formula  case  method  remark  result
OH-terminated amorphous SiO$_2$ (4.1 OH nm⁻²)  C atom (in C6H6N; bonded to 2 C and N) of the adsorbed product of the step OH* + aniline → NHPh* + H2O, coverage 0.69 per nm²  HSE06 ΔSCF on r²SCAN+rVV10 geometries  not checked against measurements; one small patch, and a learned potential made the glass; the surface is metastable, as it has a lower form; the product may have lower forms  C 1s core-level shift (CLS) referenced to C bonded to N and 2 C atoms in gas-phase PhNH2 0.01 eV
Si(100)-p(2×2) (clean, buckled dimers)  C atom (bonded to 3 H and C) of intact adsorbed EtOH, coverage 0.85 per nm²  HSE06 ΔSCF on r²SCAN+rVV10 geometries  not checked against measurements  core-level C 1s binding-energy shift (relative to C bonded to 3 H and C in gaseous EtOH) 0.29 eV
hydroxylated monoclinic HfO$_2$($\bar{1}$11) surface (2.3 terminal OH/nm², 2.3 bridging OH/nm²)  C atom (bonded to F and 2 C, and to Hf of the surface) of intact adsorbed hexafluorobutadiene, coverage 0.76 per nm²  PBEsol ΔSCF on r²SCAN+rVV10 geometries  not checked against measurements; a bond of the surface opens  core-level C 1s binding-energy shift (relative to C bonded to 2 C and F in gaseous C4F6) -3.18 eV
clean (110) surface of molybdenum  C atom (in C2H6N; bonded to 3 H and N; one of 4 alike) of reacted Sn(NMe2)4 (split into C4H12N2Sn (on Mo) and 2 × C2H6N (on Mo)), coverage 0.89 per nm²  r²SCAN ΔSCF on r²SCAN+rVV10 geometries  not checked against measurements; other products may be lower  Fermi-referenced carbon 1s binding energy plus the adsorbate-free surface's work function, minus the 1s binding energy of carbon bonded to 3 H and N in gaseous Sn(NMe2)4 -0.89 eV; initial-state component of the C 1s chemical shift with respect to carbon bonded to 3 H and one N in gaseous tetrakis(dimethylamino)tin, after adding the work function of the surface before adsorption 1.59 eV; final-state (screening) part of the C 1s shift (relative to C bonded to 3 H and N in gaseous Sn(NMe2)4, after adding the adsorbate-free surface's work function) -2.48 eV
Ru(0001), with a full layer of H in fcc hollows  C atom (in C4H10AlO; bonded to H, O and 2 C) of reacted AlMe2(OiPr) (split into C4H10AlO (on Ru) and CH4 (with H from the slab, with no bond to the surface)), coverage 0.99 per nm²  r²SCAN ΔSCF on r²SCAN+rVV10 geometries  not checked against measurements; other products may be lower  core-level C 1s binding-energy shift (relative to C bonded to H, O and 2 C in gaseous AlMe2(OiPr), after adding the adsorbate-free surface's work function) -0.95 eV; initial-state part of the C 1s shift (relative to C bonded to H, O and 2 C in gaseous AlMe2(OiPr), after adding the adsorbate-free surface's work function) 0.89 eV; final-state (screening) part of the C 1s shift (relative to C bonded to H, O and 2 C in gaseous AlMe2(OiPr), after adding the adsorbate-free surface's work function) -1.84 eV
Ir(111) surface with a 1/4 ML (2×2) oxygen overlayer in fcc hollow sites  C atom (bonded to 3 H and O) of intact adsorbed MeOH, coverage 0.98 per nm²  PBEsol ΔSCF on r²SCAN+rVV10 geometries  not checked against measurements  core-level C 1s binding-energy shift (relative to C bonded to 3 H and O in gaseous MeOH, after adding the adsorbate-free surface's work function) -0.81 eV
β-Si$_3$N$_4$ (0001) with surface densities of 6.0 nm⁻² for OH and 6.0 nm⁻² for NH  C atom (in C8H25HfN4; bonded to 3 H and N; C-N 1.48 Å; one of 2 alike) of reacted Hf(NMe2)4 (turned into C8H25HfN4 (with H from the slab, on O)), coverage 0.67 per nm²  PBEsol ΔSCF on r²SCAN+rVV10 geometries  not checked against measurements; the surface is metastable, as it has a lower form; other products may be lower  C 1s binding energy shift relative to C bonded to 3 H and one N in gas-phase TDMAH 0.51 eV